DFT results

crystal & system & functional & remark & IAO partial charge on O in the ground state [e] \\
\hline
HfO2/SiO2 on strained Si0.75Ge0.25(001) with the in-plane lattice constant of Si & O atom (bonded to 2 Si at 1.61 to 1.64 Å with an angle of 132°; 4.2 Å from the defect's centre; 0.8 Å into the amorphous SiO2 from the Si0.75Ge0.25/SiO2 interface at the channel's upper face) at a Si vacancy with added 2 H (charge -1; spin moment 1 μB; 2.5 Å into the Si0.75Ge0.25 from the Si0.75Ge0.25/SiO2 interface at the channel's upper face) in a stack & HSE06 & one small model of the interface; the alloy is an ordered stand-in & -0.91 \\